additional zinc atom in the amorphous Ta₃N₅ matrix, EF = (E_VBM + E_CBM)/2; r2SCAN+rVV10 on r2SCAN geometries (remark: not checked against measurements; a learned potential made the glass); most stable charge state: 2 e
additional nickel atom in the amorphous Zr₂Al₂O₇ matrix, EF = (E_VBM + E_CBM)/2; HSE06 on r2SCAN geometries (remark: not checked against measurements; a learned potential made the glass); most stable charge state: 2 e
additional sodium atom in the amorphous HfSiO₄ matrix, EF = (E_VBM + E_CBM)/2; PBEsol on r2SCAN geometries (remark: not checked against measurements; a learned potential made the glass); most stable charge state: 1 e
an extra Y atom in porous organosilicate glass (SiCOH) with two methyl groups to three Si, Fermi level at mid-gap; r2SCAN+rVV10 on r2SCAN geometries (remark: not checked against measurements; the glass is a bond-switching model; a higher charge may be more stable); most stable charge state: 1 e
Ag atom dissolved interstitially in amorphous SiBCN with 8% H content, EF = (E_VBM + E_CBM)/2; r2SCAN+rVV10 on r2SCAN geometries (remark: not checked against measurements; the glass is a bond-switching model; no lower charge was tried; the guest binds to a flaw of the glass in some cells); most stable charge state: -1 e
additional silver atom in the amorphous Al₃O₃N matrix, EF = (E_VBM + E_CBM)/2; DD-PBE0 on r2SCAN geometries (remark: not checked against measurements; a learned potential made the glass); most stable charge state: 1 e
Si in Fd3̄m, magnesium on the silicon site at the undissociated 60° dislocation, Burgers vector 1/2⟨110⟩, line along ⟨110⟩, glide plane (111), core structure: glide set, with a 5/7 ring and its core atoms paired along the line, one defect per 15.4 Å of line; HSE06 on r2SCAN geometries (remark: not checked against measurements); most stable charge state (at the core, Fermi level at mid-gap): 0.00 e; most stable charge state (in the bulk, Fermi level at mid-gap): -1 e; transition level above the bulk valence band (+2/0, at the core): 0.35 eV; transition level above the bulk valence band (+1/0, in the bulk): 0.24 eV; transition level above the bulk valence band (0/-1, in the bulk): 0.45 eV; transition level above the bulk valence band (-1/-2, in the bulk): 0.81 eV
an extra V atom in amorphous Si3N4, Fermi level at mid-gap; r2SCAN (remark: not checked against measurements; a learned potential made the glass; no lower charge was tried; the guest binds to a flaw of the glass in some cells); most stable charge state: 0.00 e
AlN in P63mc, Be on Al's site at the threading mixed (a+c) dislocation, Burgers vector 1/3⟨11-23⟩, line along [0001], glide plane (1-100), lowest core structure found, one defect per 10.0 Å of line; HSE06 on r2SCAN geometries (remark: not checked against measurements); most stable charge state (at the core, Fermi level at mid-gap): -1 e; most stable charge state (in the bulk, Fermi level at mid-gap): -1 e; transition level above the bulk valence band (0/-1, at the core): 1.62 eV; transition level above the bulk valence band (0/-1, in the bulk): 1.00 eV
SiC in P6₃mc, chlorine on the carbon sublattice at the C core of a basal 90° Shockley partial, 4H polytype, Burgers vector 1/3⟨1-100⟩, line along ⟨11-20⟩, glide plane (0001), core structure: glide set, with the single-period reconstruction, one defect per 12.3 Å of line; HSE06 on r2SCAN geometries (remark: not checked against measurements); most stable charge state (at the core, Fermi level at mid-gap): 1 e; most stable charge state (in the bulk, Fermi level at mid-gap): 3 e; transition level above the bulk valence band (+2/+1, at the core): 1.36 eV; transition level above the bulk valence band (+1/-1, at the core): 2.43 eV; transition level above the bulk valence band (+3/+2, in the bulk): 1.85 eV; transition level above the bulk valence band (+2/+1, in the bulk): 2.23 eV
extra Ni atom in hydrogenated amorphous silicon carbide (SiC:H) with 42% H, EF = (E_VBM + E_CBM)/2; r2SCAN+rVV10 on r2SCAN geometries (remark: not checked against measurements; the glass is a bond-switching model); most stable charge state: 0.00 e
an extra Ga atom in amorphous Al3O3N, Fermi level at mid-gap; r2SCAN+rVV10 on r2SCAN geometries (remark: not checked against measurements; a learned potential made the glass); most stable charge state: 1 e